rutile TiO2, (100) film strained 50% of the way to the lattice of SnO2, space group Pnn2, the ideal rutile cell's axes | DFT-PBEsol (remark: not checked against measurements; undoped rutile TiO2 comes out much too soft) | average polar displacement of Ti along a 0.000 Å | b component of the average Ti polar displacement 0.000 Å | average Ti polar off-centering along c 0.192 Å